{"formula": "CrIr(100) surface", "sg": "Pmma, No. 51", "case": "6.3 Å film", "xc": "rMS-RPBEl", "remark": "doubtful", "electron work function [eV]": 4.8}